DFT results

vacancy-ordered double perovskite Rb2SnCl6 (Fm-3m)
functional: AM05
ν$_{VRH}$: 0.271
longitudinal sound speed in the polycrystalline material: 2.325 km s⁻¹
transverse acoustic velocity v$_T$ in polycrystalline form: 1.304 km s⁻¹
Debye temperature (elastic): 137.1 K

BaCaMg4As4 (Cmme)
functional: hybrid DFT (HSE06)
calculated density: 3.895 g cm⁻³
average nearest-neighbour interatomic distance: 2.790 Å
lattice parameter a: 6.018 Å
lattice parameter b: 13.53 Å
lattice parameter c: 12.03 Å
average distance from the As site to its 4 nearest neighbors: 2.661 Å